Calculated properties

Task: estimate the MS2 result for LiScAgAl in F-43m.
Answer: calculated energy gap 0.0 eV

Task: estimate the DFT-r2SCAN result for Cd2HfZn3 in P4/mmm.
Answer: frequency of the lowest Γ-point optical mode (negative values denote imaginary frequencies) 60.43 cm⁻¹